Relaxed structures from a DFT study of these cases:
- an O vacancy with added 2 F near the interface of amorphous HfO2 on amorphous SiO2
- an O vacancy near the interface of amorphous HfO2 on amorphous SiO2

They can include metastable forms and reference structures, such as a clean host or a free molecule. Learned potentials proposed many of the starting structures, and made any amorphous part.

A periodic cell (F2Hf40O149Si35, charge +2), relaxed in HSE06:
226
Lattice="11 0 0 0 11 0 0 0 24.3671" pbc="T T T"
O 6.971 3.637 0.114
Hf 7.943 7.35 0.07
Si 7.941 2.315 0.161
Hf 3.211 10.684 0.258
O 0.677 8.587 0.473
O 1.094 3.251 0.655
O 6.973 1.183 0.893
O 9.261 2.751 1.039
Hf 4.235 7.52 0.966
Hf 10.487 4.64 1.097
O 8.637 5.738 1.269
O 6.149 8.027 1.251
Hf 10.717 10.173 1.28
O 1.482 0.149 1.377
O 8.936 8.625 1.46
Hf 7.243 10.055 1.505
O 3.837 0.812 1.922
O 3.429 9.234 1.861
O 9.027 0.118 1.984
Hf 2.095 2.021 2.129
O 0.522 5.765 2.431
O 4.017 3.259 2.492
O 3.237 6.638 2.54
Hf 5.565 1.874 2.583
O 7.293 2.894 2.878
Hf 7.686 4.874 2.897
O 5.765 10.778 2.869
O 0.135 8.954 3.015
O 0.172 1.517 3.078
Hf 9.226 1.878 3.092
O 9.643 4.156 3.102
O 5.749 5.409 3.386
Hf 1.497 7.465 3.423
O 7.592 9.307 3.417
Hf 9.257 8.236 3.522
Hf 3.587 10.377 3.507
Hf 3.786 4.936 3.609
O 1.597 3.476 3.704
O 8.06 6.635 3.923
O 2.476 0.952 3.988
Hf 0.132 4.813 4.396
O 8.306 0.647 4.472
O 2.711 8.697 4.505
O 5.472 1.637 4.588
O 10.726 6.951 4.565
O 2.016 5.83 4.775
Hf 6.566 10.31 4.821
Hf 1.07 1.873 5.084
O 10.088 2.749 5.075
O 7.455 4.438 5.164
O 4.572 10.281 5.225
Hf 6.505 6.358 5.291
O 6.065 8.326 5.329
O 3.877 3.906 5.359
O 4.455 6.365 5.526
O 9.27 8.926 5.512
O 0.259 0.155 5.867
Hf 9.202 0.013 6.209
O 10.046 5.198 6.175
Hf 4.135 8.474 6.17
Hf 4.568 2.209 6.257
O 1.175 3.745 6.26
Hf 8.743 3.607 6.396
Hf 9.895 7.222 6.524
O 2.558 1.639 6.635
Hf 2.904 5.283 6.631
O 7.263 10.582 6.72
O 7.834 6.634 6.874
O 8.526 1.733 7.065
O 0.638 8.062 7.098
O 0.435 3.277 7.421
O 2.851 9.855 7.367
O 4.987 0.675 7.536
O 6.122 2.939 7.464
Hf 0.877 10.041 7.476
O 3.337 7.065 7.576
O 1.328 5.612 7.926
O 5.144 8.817 7.928
O 3.543 3.748 7.95
O 9.874 10.355 7.99
Hf 6.894 0.995 8.214
O 5.658 5.755 8.332
O 8.838 4.136 8.434
Hf 2.086 2.215 8.499
O 9.739 6.631 8.691
O 0.937 0.611 8.869
Hf 7.709 6.096 8.852
Hf 1.823 7.39 8.929
Hf 10.78 4.872 9.016
Hf 4.17 10.413 8.965
Hf 5.249 3.921 9.165
Hf 4.857 7.433 9.36
O 3.541 1.417 9.538
O 0.582 8.933 9.474
O 8.551 1.203 9.585
O 6.21 10.528 9.559
O 6.919 7.634 9.721
O 3.237 8.718 9.67
F 1.453 3.677 9.948
O 6.163 2.26 9.988
Hf 10.224 10.963 10.011
O 3.323 6.213 10.124
O 6.988 4.655 10.151
O 0.746 6.233 10.329
Hf 8.194 3.038 10.351
O 9.021 9.265 10.367
O 9.95 4.013 10.764
O 4.051 3.824 10.891
Hf 7.143 9.383 10.924
Hf 10.555 7.916 10.973
O 10.68 1.488 11.18
O 5.184 8.418 11.244
O 4.088 10.751 11.293
Hf 4.36 1.815 11.468
Hf 2.571 5.107 11.578
O 9.01 6.738 11.613
F 10.926 9.856 11.728
O 7.594 10.943 12.07
Si 4.286 9.408 12.177
O 2.67 2.16 12.427
O 8.321 2.465 12.377
Hf 10.417 2.843 12.507
O 0.653 7.372 12.533
O 5.808 1.778 12.798
O 7.32 8.188 12.868
O 3.006 8.773 12.908
Si 7.311 1.236 12.967
O 0.915 4.361 13.084
O 3.512 5.9 13.073
Si 8.466 7.023 13.089
O 5.347 9.778 13.384
Si 1.99 1.562 13.78
O 2.189 10.983 13.802
O 0.422 1.875 13.866
O 7.838 5.773 13.896
O 9.576 7.751 14.013
Si 0.188 7.543 14.052
Si 6.294 8.68 14.092
Si 2.33 9.465 14.228
O 9.743 4.143 14.373
Si 4.413 6.079 14.411
O 5.474 7.33 14.394
O 7.717 0.935 14.499
Si 0.349 4.646 14.627
O 5.137 4.639 14.6
O 0.931 8.814 14.677
O 0.498 6.212 14.908
O 2.823 2.225 14.977
Si 8.404 4.835 15.099
O 7.26 9.387 15.174
O 3.325 9.325 15.474
O 7.275 3.838 15.685
Si 7.886 10.836 15.673
O 3.582 6.332 15.783
O 0.758 3.91 15.982
Si 5.656 3.896 15.953
O 5.041 2.425 16.237
O 9.427 10.887 16.184
O 8.988 5.704 16.311
Si 3.486 1.994 16.424
O 3.212 0.503 16.935
O 0.465 1.418 16.906
O 7.064 0.214 16.997
Si 3.463 9.923 16.961
Si 1.029 2.917 17.244
O 5.114 4.77 17.215
Si 4.278 6.17 17.25
Si 10.156 0.619 17.447
O 4.977 9.77 17.381
O 2.633 2.919 17.451
O 5.423 7.263 17.538
Si 8.975 5.746 17.933
O 2.547 9.076 17.976
Si 6.286 10.314 18.072
O 9.269 1.75 18.219
O 3.149 6.455 18.369
O 10.273 6.542 18.431
O 8.848 4.266 18.523
O 7.696 6.486 18.475
O 0.293 3.38 18.61
O 7.069 8.989 18.579
O 10.475 10.521 18.591
Si 6.502 7.48 18.717
Si 9.756 3.061 19.046
Si 2.652 7.863 19.047
O 5.985 0.229 19.351
O 1.228 7.625 19.692
Si 10.696 7.221 19.831
Si 9.908 10.174 20.072
O 5.911 7.11 20.177
O 3.647 8.328 20.249
O 9.869 8.568 20.198
O 8.436 10.774 20.332
Si 6.996 0.454 20.577
O 9.578 2.901 20.657
O 7.133 2.041 20.762
O 10.454 6.145 21.03
Si 4.693 7.496 21.164
O 10.89 10.86 21.172
Si 8.259 2.824 21.598
O 3.899 6.216 21.761
O 6.316 10.837 21.889
O 7.69 4.275 22.015
O 5.34 8.42 22.345
O 0.966 7.508 22.518
Si 0.37 0.285 22.639
Si 10.612 6.559 22.59
O 0.898 1.832 22.668
O 5.106 4.137 22.74
O 2.508 4.056 22.849
Si 3.797 5.078 22.926
O 8.457 2.016 23.014
Si 6.049 9.726 22.987
O 1.681 10.245 22.99
O 9.339 7.391 23.092
Si 6.595 4.569 23.176
Si 1.537 8.613 23.502
Si 1.858 2.772 23.593
O 6.661 6.103 23.596
O 10.783 5.347 23.659
O 7.406 9.354 23.82
O 10.365 10.934 23.825
O 3.107 8.532 23.892
O 2.936 1.754 24.249
O 5.13 10.359 24.167
O 3.844 5.843 24.345

A periodic cell (F2Hf40O149Si35, charge +1, net moment 1 μB), relaxed in HSE06:
226
Lattice="11 0 0 0 11 0 0 0 24.3671" pbc="T T T"
O 7.056 3.611 0.103
Hf 8.014 7.342 0.11
Si 8.027 2.295 0.156
Hf 3.275 10.691 0.263
O 0.78 8.584 0.497
O 1.172 3.257 0.623
O 7.087 1.153 0.88
Hf 4.317 7.534 0.927
O 9.333 2.751 1.055
Hf 10.555 4.62 1.097
O 6.227 8.017 1.244
O 8.71 5.703 1.306
Hf 10.79 10.174 1.278
O 1.548 0.173 1.362
O 9.022 8.623 1.458
Hf 7.315 10.06 1.515
O 3.933 0.82 1.908
O 3.487 9.242 1.87
O 9.113 0.098 2.012
Hf 2.19 2.05 2.112
O 0.549 5.846 2.37
O 4.084 3.282 2.472
O 3.351 6.652 2.487
Hf 5.617 1.894 2.67
O 7.377 2.875 2.905
O 5.872 10.797 2.915
O 0.242 1.603 3.038
Hf 7.794 4.854 2.954
O 0.2 9.012 3.009
Hf 9.279 1.852 3.103
O 9.752 4.104 3.2
Hf 1.63 7.56 3.331
O 5.849 5.385 3.418
O 7.633 9.217 3.385
Hf 3.708 10.414 3.515
O 1.678 3.561 3.587
Hf 3.845 4.952 3.623
Hf 9.353 8.244 3.554
O 2.554 0.988 3.982
O 8.203 6.589 3.988
Hf 0.268 4.988 4.332
O 8.274 0.586 4.43
O 2.769 8.747 4.47
O 5.339 1.712 4.61
O 10.868 7.048 4.587
O 2.137 5.955 4.666
Hf 6.712 10.171 4.878
Hf 1.105 1.915 5.04
O 9.991 2.384 5.232
O 7.528 4.381 5.206
O 4.728 10.185 5.182
Hf 6.56 6.278 5.319
O 3.843 3.913 5.353
O 6.204 8.232 5.4
O 9.294 8.902 5.531
O 0.272 0.118 5.602
O 4.521 6.314 5.558
O 1.265 3.877 5.872
O 10.117 5.213 6.091
Hf 9.243 0.377 6.19
Hf 4.216 8.397 6.165
Hf 4.408 2.205 6.324
Hf 8.85 3.645 6.444
Hf 9.889 7.224 6.531
O 2.396 1.635 6.684
Hf 2.855 5.265 6.659
O 7.412 10.601 6.757
O 7.879 6.555 6.904
O 2.938 9.756 7.088
Hf 1.007 10.064 7.121
O 8.339 1.859 7.166
O 0.565 8.113 7.235
O 4.931 0.577 7.465
O 5.914 2.894 7.53
O 3.253 7.067 7.571
O 0.182 3.09 7.902
O 1.231 5.637 7.9
O 5.105 8.814 7.929
O 10.132 10.618 7.898
O 3.401 3.753 7.953
Hf 6.77 0.943 8.259
O 8.746 4.205 8.445
O 5.572 5.746 8.365
Hf 1.816 2.136 8.701
O 1.597 0.106 8.751
O 9.676 6.628 8.832
Hf 7.606 6.035 8.879
Hf 3.873 10.495 8.863
Hf 10.771 4.729 9.036
Hf 1.733 7.387 8.995
Hf 5.113 3.878 9.19
Hf 4.792 7.473 9.363
O 3.61 1.574 9.543
O 8.592 1.131 9.627
O 3.135 8.745 9.601
O 6.064 10.523 9.589
O 6.881 7.634 9.741
O 0.442 8.919 9.734
Hf 10.382 10.838 9.877
O 6.148 2.222 9.986
F 1.579 3.828 10.038
O 3.27 6.244 10.129
O 6.89 4.615 10.167
O 0.424 1.602 10.344
Hf 8.105 2.984 10.315
O 0.716 6.164 10.4
O 9.028 9.311 10.484
O 9.933 3.821 10.722
Hf 10.237 7.637 10.78
Hf 7.051 9.399 10.911
O 4.045 3.824 10.996
O 5.085 8.441 11.262
O 3.935 10.754 11.339
Hf 4.356 1.786 11.498
Hf 2.531 5.085 11.58
O 8.8 6.585 11.739
F 10.195 0.3 11.956
Hf 10.625 2.376 12.055
O 7.393 10.867 12.137
O 8.452 2.293 12.248
Si 4.18 9.415 12.211
O 0.264 7.844 12.419
O 2.677 2.041 12.504
O 5.872 1.889 12.778
O 0.838 4.2 12.798
Si 7.333 1.235 12.947
O 7.194 8.172 12.91
O 2.937 8.723 12.979
O 3.402 5.903 13.135
Si 8.296 6.98 13.206
O 5.213 9.797 13.436
O 1.795 10.847 13.672
Si 1.921 1.433 13.804
O 0.398 1.94 13.81
Si 0.007 7.548 13.972
O 7.658 5.768 14.052
Si 6.183 8.709 14.121
O 9.402 7.679 14.163
O 9.603 4.087 14.25
Si 0.21 4.494 14.321
Si 2.175 9.418 14.255
O 7.73 0.964 14.488
O 0.433 6.082 14.462
Si 4.309 6.094 14.461
O 5.349 7.369 14.461
O 5.043 4.656 14.665
O 0.887 8.617 14.785
O 2.806 1.856 15.054
Si 8.367 4.752 15.107
O 7.172 9.431 15.181
O 3.152 9.585 15.512
O 7.207 3.806 15.744
O 0.731 3.892 15.73
Si 7.852 10.86 15.656
O 3.484 6.345 15.844
Si 5.595 3.911 16.001
O 9.393 10.862 16.18
O 4.954 2.453 16.309
O 9.092 5.516 16.327
Si 3.423 1.968 16.529
O 0.397 1.462 16.828
O 7.059 0.281 16.989
Si 3.419 10.002 17.037
Si 0.923 2.998 17.066
O 3.186 0.574 17.293
O 5.087 4.811 17.266
Si 4.201 6.175 17.294
O 4.979 9.838 17.27
Si 10.114 0.651 17.41
O 2.518 3.028 17.351
O 5.279 7.335 17.59
Si 8.939 5.73 17.918
O 2.587 9.049 18.024
Si 6.258 10.367 18.035
O 9.212 1.79 18.161
O 7.634 6.559 18.223
O 0.157 3.513 18.405
O 3.086 6.406 18.441
O 10.215 6.539 18.464
O 7.024 9.033 18.544
O 10.481 10.589 18.58
O 8.709 4.321 18.661
Si 6.468 7.521 18.657
Si 9.691 3.101 18.99
Si 2.653 7.841 19.096
O 5.974 0.256 19.342
O 1.207 7.657 19.716
Si 10.676 7.237 19.838
Si 9.92 10.203 20.052
O 5.986 7.122 20.154
O 9.856 8.597 20.174
O 3.674 8.295 20.283
O 8.445 10.797 20.304
Si 7 0.456 20.565
O 9.619 2.861 20.607
O 7.153 2.036 20.795
O 10.462 6.171 21.05
Si 4.765 7.474 21.156
O 10.91 10.86 21.165
Si 8.323 2.807 21.587
O 3.99 6.173 21.728
O 6.34 10.801 21.871
O 7.769 4.265 22.008
O 5.409 8.38 22.354
O 1.031 7.484 22.541
Si 0.415 0.277 22.627
Si 10.662 6.558 22.611
O 0.961 1.821 22.651
O 5.19 4.119 22.747
O 2.586 4.042 22.822
Si 3.878 5.059 22.911
O 8.56 2.014 23.005
Si 6.113 9.699 22.99
O 1.726 10.236 22.972
O 9.415 7.409 23.134
Si 6.681 4.553 23.179
Si 1.603 8.611 23.5
Si 1.929 2.762 23.569
O 6.754 6.083 23.606
O 10.823 5.323 23.656
O 7.473 9.341 23.819
O 10.417 10.926 23.817
O 3.177 8.548 23.873
O 3.012 1.749 24.221
O 5.193 10.328 24.172
O 3.915 5.854 24.311

A periodic cell (F2Hf40O149Si35), relaxed in HSE06:
226
Lattice="11 0 0 0 11 0 0 0 24.3671" pbc="T T T"
O 7.02 3.605 0.115
Hf 7.997 7.345 0.138
Si 8.024 2.314 0.198
Hf 3.239 10.724 0.293
O 0.793 8.582 0.502
O 1.124 3.265 0.554
O 7.088 1.159 0.921
Hf 4.3 7.563 0.938
O 9.33 2.769 1.076
Hf 10.57 4.657 1.117
O 8.691 5.719 1.31
O 6.216 8.048 1.252
Hf 10.786 10.175 1.253
O 1.491 0.234 1.383
O 9.008 8.647 1.465
Hf 7.332 10.058 1.555
O 3.919 0.842 1.906
O 3.445 9.274 1.865
O 9.169 0.143 2.034
Hf 2.236 2.172 2.1
O 0.512 5.959 2.311
O 4.243 3.269 2.403
O 3.34 6.696 2.479
Hf 5.677 1.872 2.651
O 7.417 2.887 2.925
O 5.822 10.756 2.891
Hf 7.791 4.886 2.99
O 0.185 9.061 3.014
O 0.317 1.828 3.141
Hf 9.296 1.892 3.148
O 1.919 3.898 3.165
O 9.777 4.137 3.204
Hf 1.591 7.581 3.31
O 5.864 5.421 3.381
O 7.629 9.25 3.415
Hf 3.792 4.928 3.528
Hf 3.648 10.46 3.524
Hf 9.352 8.27 3.588
O 2.576 1.107 3.995
O 8.18 6.631 4.008
Hf 0.346 4.962 4.309
O 8.258 0.586 4.423
O 10.838 7.018 4.543
O 2.739 8.788 4.462
O 5.454 1.647 4.617
O 2.13 6.017 4.658
Hf 6.631 10.232 4.87
Hf 1.07 1.867 5.131
O 7.51 4.407 5.208
O 4.63 10.25 5.219
O 9.945 2.331 5.259
O 3.924 3.905 5.285
Hf 6.503 6.317 5.304
O 6.102 8.28 5.362
O 4.483 6.343 5.511
O 9.312 8.92 5.537
O 1.294 3.807 5.692
O 0.295 0.12 5.849
O 10.117 5.175 6.077
Hf 4.117 8.426 6.141
Hf 9.22 0.324 6.205
Hf 4.478 2.207 6.283
Hf 8.827 3.645 6.441
Hf 2.81 5.191 6.533
Hf 9.882 7.174 6.511
O 2.471 1.65 6.694
O 7.325 10.628 6.732
O 7.849 6.583 6.892
O 0.631 7.981 7.081
O 8.345 1.842 7.171
O 2.807 9.809 7.285
Hf 0.827 9.969 7.447
O 4.92 0.613 7.502
O 5.954 2.92 7.516
O 3.27 7.005 7.5
O 3.447 3.737 7.92
O 1.281 5.484 7.914
O 5.079 8.816 7.898
O 9.877 10.496 7.96
Hf 6.779 0.983 8.243
O 0.093 2.994 8.151
O 5.642 5.758 8.317
Hf 1.888 2.225 8.535
O 8.726 4.187 8.465
O 9.731 6.608 8.721
O 1.083 0.398 8.938
Hf 7.693 6.082 8.872
Hf 1.775 7.29 8.863
Hf 4.004 10.426 8.925
Hf 10.753 4.727 9.088
Hf 5.142 3.948 9.168
Hf 4.825 7.438 9.323
O 0.518 8.833 9.406
O 3.504 1.449 9.539
O 8.464 1.165 9.637
O 3.167 8.668 9.623
O 6.078 10.517 9.58
O 6.874 7.647 9.713
O 6.1 2.274 9.997
Hf 10.198 10.967 9.962
O 3.356 6.149 10.061
F 1.503 3.704 10.189
O 6.903 4.666 10.183
Hf 8.101 3.037 10.336
O 8.98 9.27 10.327
O 0.788 6.189 10.364
O 9.841 4.014 10.844
O 4.018 3.815 10.949
Hf 10.512 7.881 10.899
Hf 7.09 9.382 10.879
O 10.694 1.484 11.141
O 5.122 8.401 11.248
O 3.965 10.719 11.295
Hf 4.284 1.792 11.436
Hf 2.519 5.125 11.521
O 8.959 6.737 11.612
F 10.91 9.831 11.656
O 7.538 10.89 12.099
Si 4.221 9.392 12.169
O 2.609 2.067 12.439
O 8.274 2.419 12.366
Hf 10.365 2.796 12.48
O 0.576 7.392 12.518
O 5.748 1.741 12.781
Si 7.248 1.209 12.946
O 7.272 8.187 12.855
O 2.965 8.751 12.95
O 0.852 4.314 13.09
O 3.431 5.912 13.084
Si 8.424 7.032 13.083
O 5.276 9.775 13.386
Si 1.923 1.521 13.792
O 0.353 1.824 13.876
O 7.799 5.786 13.908
O 2.142 10.95 13.925
Si 0.131 7.533 14.037
O 9.52 7.756 14.032
Si 6.237 8.675 14.061
Si 2.305 9.421 14.282
O 9.682 4.123 14.399
Si 4.354 6.081 14.389
O 5.426 7.322 14.371
O 7.659 0.936 14.491
Si 0.289 4.623 14.608
O 5.086 4.643 14.596
O 0.908 8.758 14.72
O 0.429 6.191 14.885
O 2.745 2.233 14.982
Si 8.359 4.84 15.102
O 7.187 9.378 15.167
O 3.304 9.275 15.541
O 7.228 3.841 15.686
Si 7.789 10.835 15.656
O 3.568 6.343 15.795
Si 5.611 3.9 15.939
O 0.712 3.911 15.98
O 4.989 2.433 16.221
O 9.314 10.878 16.22
O 8.926 5.705 16.333
Si 3.439 1.994 16.404
O 6.901 0.229 16.937
O 3.207 0.498 16.92
O 0.398 1.41 16.882
Si 3.407 9.916 17.012
Si 0.982 2.904 17.219
O 5.087 4.763 17.22
Si 4.323 6.202 17.228
Si 10.098 0.611 17.442
O 5.545 7.236 17.433
O 2.583 2.893 17.453
O 4.872 9.723 17.58
Si 8.976 5.733 17.95
O 2.446 9.115 18.031
Si 6.242 10.329 18.086
O 9.223 1.733 18.243
O 3.255 6.547 18.387
O 10.315 6.472 18.439
O 8.811 4.25 18.533
O 7.105 9.025 18.515
O 0.257 3.364 18.593
O 7.769 6.534 18.569
O 10.469 10.513 18.567
Si 6.541 7.515 18.671
Si 9.73 3.049 19.051
Si 2.659 7.899 19.087
O 6.037 0.252 19.375
O 1.259 7.536 19.719
Si 10.715 7.176 19.836
O 5.878 7.187 20.103
Si 9.945 10.152 20.059
O 9.906 8.545 20.159
O 3.621 8.391 20.306
O 8.479 10.751 20.352
Si 7.049 0.448 20.604
O 9.609 2.903 20.665
O 7.188 2.033 20.802
O 10.45 6.141 21.058
O 10.954 10.83 21.134
Si 4.708 7.537 21.159
Si 8.311 2.826 21.637
O 3.949 6.223 21.723
O 6.363 10.826 21.904
O 7.738 4.277 22.035
O 5.409 8.412 22.341
O 0.982 7.524 22.524
Si 0.424 0.27 22.608
O 0.969 1.811 22.601
Si 10.625 6.578 22.615
O 5.162 4.157 22.736
O 2.567 4.061 22.789
Si 3.847 5.094 22.905
O 8.543 2.023 23.041
Si 6.097 9.723 23.015
O 1.729 10.242 22.977
O 9.364 7.423 23.115
Si 6.647 4.567 23.208
Si 1.907 2.775 23.536
Si 1.603 8.614 23.498
O 6.723 6.096 23.634
O 10.799 5.356 23.661
O 7.45 9.363 23.847
O 10.403 10.912 23.774
O 3.173 8.543 23.859
O 5.14 10.361 24.149
O 2.998 1.782 24.209
O 3.886 5.878 24.308

A periodic cell (F2Hf40O149Si35, charge +1, net moment 1 μB), relaxed in HSE06:
226
Lattice="11 0 0 0 11 0 0 0 24.3671" pbc="T T T"
O 7.039 3.62 0.099
Hf 8.021 7.34 0.127
Si 8.026 2.315 0.159
Hf 3.278 10.69 0.25
O 0.798 8.591 0.503
O 1.175 3.252 0.606
O 7.085 1.171 0.887
Hf 4.33 7.537 0.928
O 9.333 2.768 1.056
Hf 10.571 4.619 1.104
O 1.558 0.185 1.343
O 8.718 5.705 1.317
O 6.24 8.016 1.263
Hf 10.8 10.188 1.27
O 9.035 8.628 1.465
Hf 7.324 10.062 1.522
O 3.954 0.823 1.883
O 3.483 9.242 1.854
O 9.122 0.113 2.004
Hf 2.213 2.063 2.094
O 0.565 5.859 2.365
O 4.117 3.286 2.466
O 3.373 6.65 2.488
Hf 5.646 1.896 2.634
O 7.396 2.89 2.906
O 5.888 10.802 2.908
O 0.257 1.62 3.025
Hf 7.816 4.866 2.97
O 0.214 9.036 3.004
Hf 9.295 1.866 3.104
O 9.775 4.114 3.206
Hf 1.633 7.565 3.302
O 5.873 5.393 3.426
O 7.655 9.235 3.394
O 1.705 3.571 3.548
Hf 3.724 10.418 3.494
Hf 3.864 4.954 3.624
Hf 9.373 8.26 3.553
O 2.572 0.995 3.95
O 8.233 6.599 4.013
Hf 0.298 4.999 4.345
O 8.29 0.601 4.434
O 2.798 8.732 4.426
O 5.396 1.715 4.592
O 10.896 7.074 4.578
O 2.154 5.956 4.666
Hf 6.73 10.184 4.891
Hf 1.139 1.969 5.006
O 10.002 2.391 5.229
O 7.534 4.387 5.238
O 4.747 10.173 5.154
Hf 6.582 6.282 5.333
O 3.862 3.923 5.365
O 6.229 8.235 5.386
O 9.319 8.93 5.532
O 0.304 0.166 5.614
O 4.545 6.296 5.564
O 1.234 3.88 5.933
O 10.107 5.262 6.052
Hf 4.222 8.361 6.108
Hf 9.267 0.43 6.187
Hf 4.483 2.222 6.283
Hf 8.886 3.673 6.461
Hf 9.873 7.243 6.521
O 2.483 1.687 6.598
Hf 2.821 5.248 6.663
O 7.439 10.64 6.771
O 7.877 6.592 6.943
O 2.943 9.703 6.969
Hf 1.025 10.056 7.092
O 8.373 1.889 7.207
O 0.544 8.111 7.263
O 4.965 0.581 7.414
O 3.222 7.056 7.548
O 5.923 2.894 7.606
O 0.215 3.157 7.825
O 5.101 8.802 7.883
O 10.172 10.679 7.91
O 3.385 3.787 8.005
O 1.209 5.628 7.962
Hf 6.782 0.968 8.282
O 8.811 4.305 8.406
O 5.569 5.737 8.435
O 1.835 0.108 8.582
Hf 1.909 2.136 8.575
Hf 3.873 10.478 8.745
Hf 7.605 6.031 8.918
O 9.68 6.663 8.909
Hf 1.711 7.409 8.99
Hf 10.736 4.764 9.084
Hf 5.105 3.856 9.257
Hf 4.795 7.493 9.343
O 3.64 1.625 9.505
O 3.123 8.759 9.546
O 6.045 10.518 9.57
O 8.504 1.103 9.684
O 6.867 7.651 9.772
O 0.4 8.975 9.759
Hf 10.223 10.867 9.887
O 0.506 1.498 10.046
O 6.069 2.2 10.121
O 3.266 6.289 10.12
F 1.493 3.749 10.213
O 6.927 4.564 10.18
O 0.714 6.178 10.443
Hf 8.025 2.897 10.601
O 8.983 9.344 10.61
O 9.944 3.679 10.755
Hf 10.226 7.676 10.816
Hf 6.981 9.433 10.956
O 3.961 3.841 11.073
O 5.03 8.459 11.269
O 3.86 10.76 11.357
Hf 4.208 1.769 11.495
Hf 2.534 5.214 11.603
Hf 0.236 2.487 11.817
O 8.781 6.597 11.751
F 10.148 0.683 11.862
Si 4.123 9.426 12.224
O 7.231 10.917 12.19
O 2.299 1.904 12.333
O 7.928 2.444 12.461
O 0.251 7.831 12.463
O 0.921 4.286 12.838
O 7.155 8.186 12.935
O 5.478 1.712 12.968
O 2.835 8.784 12.959
Si 7.022 1.236 13.084
O 3.406 5.991 13.159
Si 8.258 6.988 13.214
O 5.144 9.76 13.47
O 0.285 2.015 13.78
Si 1.776 1.441 13.857
O 1.727 10.863 13.938
Si 10.968 7.534 14.013
O 7.609 5.78 14.053
O 9.363 7.682 14.177
Si 6.141 8.698 14.156
O 9.574 4.137 14.263
Si 0.174 4.489 14.346
Si 2.146 9.375 14.319
O 0.399 6.078 14.511
Si 4.296 6.098 14.501
O 5.343 7.352 14.518
O 7.472 0.943 14.602
O 5.008 4.649 14.675
O 0.844 8.595 14.839
O 2.812 2.055 14.897
Si 8.334 4.774 15.11
O 7.101 9.402 15.249
O 3.203 9.384 15.523
Si 7.746 10.844 15.73
O 7.183 3.821 15.758
O 0.695 3.886 15.752
O 3.458 6.325 15.877
Si 5.574 3.906 16.008
O 9.313 10.89 16.173
O 4.938 2.436 16.277
O 9.033 5.561 16.334
Si 3.393 1.981 16.409
O 0.351 1.453 16.807
O 3.093 0.534 17.03
Si 3.376 9.954 17.015
O 7.015 0.235 17.105
Si 0.898 2.977 17.072
O 2.5 2.978 17.316
O 5.053 4.783 17.284
Si 4.188 6.164 17.32
Si 10.062 0.655 17.401
O 4.899 9.841 17.413
O 5.293 7.306 17.59
Si 8.935 5.745 17.929
O 2.506 9.072 18.038
O 9.189 1.802 18.173
Si 6.197 10.351 18.151
O 7.652 6.578 18.304
O 0.167 3.485 18.428
O 3.078 6.43 18.464
O 10.229 6.539 18.462
O 10.431 10.586 18.564
O 8.721 4.328 18.658
Si 6.442 7.493 18.703
O 6.959 9.02 18.657
Si 9.689 3.104 19.002
Si 2.626 7.863 19.111
O 5.923 0.262 19.442
Si 10.661 7.239 19.846
O 1.194 7.66 19.754
Si 9.897 10.206 20.049
O 5.926 7.054 20.174
O 9.833 8.598 20.169
O 3.664 8.328 20.281
O 8.429 10.81 20.324
Si 6.996 0.485 20.619
O 9.624 2.878 20.619
O 7.158 2.068 20.807
O 10.441 6.173 21.056
O 10.908 10.857 21.147
Si 4.731 7.489 21.169
Si 8.33 2.835 21.6
O 3.931 6.215 21.76
O 7.779 4.292 22.021
O 6.368 10.86 21.953
O 5.418 8.414 22.331
O 1.027 7.476 22.549
Si 0.418 0.269 22.61
O 0.967 1.812 22.634
Si 10.655 6.555 22.616
O 5.187 4.154 22.722
O 2.582 4.045 22.814
Si 3.864 5.072 22.918
O 8.566 2.033 23.013
Si 6.125 9.705 23.012
O 1.728 10.227 22.957
O 9.415 7.411 23.145
Si 6.673 4.574 23.179
Si 1.61 8.605 23.499
Si 1.931 2.758 23.553
O 6.743 6.101 23.62
O 10.816 5.318 23.659
O 7.485 9.333 23.831
O 10.421 10.92 23.802
O 3.186 8.542 23.859
O 3.024 1.751 24.199
O 5.208 10.303 24.211
O 3.914 5.846 24.329
